DFT results

compound	space group	method	formation enthalpy [eV atom⁻¹]	experimental value
CaF₂	Fm3̄m, cubic	r²SCAN	-4.25	formation enthalpy = -1228 kJ/mol, or -4.2425 eV/atom (fluorite, 298.15 K)